Simulation summary

thermal Ir ALD on Ir(211) with (EtCp)Ir(COD) as the precursor and O3 as the co-reactant, doses: 10 Pa for 2 s then 100 Pa for 10 s, with 5 s purges, cod: 1,5-cyclooctadiene by a mean-field microkinetic model on RPBE//rev-vdW-DF2 (worse than guessing on published processes) (remark: this model missed its lab check; every site acts as a step edge in the model; the precursor already loosens a ligand as it lands; the model has no sink for the precursor's carbon, so any that stays limits growth; crowding rests on a rough rule; saturation is unsure, as dense layers rebuild the surface; etching; that may be false, as this functional puts deposition too far uphill; etching may be this functional's error) → net Ir growth per cycle at 300 °C -5.3e+06 atoms/nm², net Ir growth per cycle at 400 °C -4.9e+06 atoms/nm²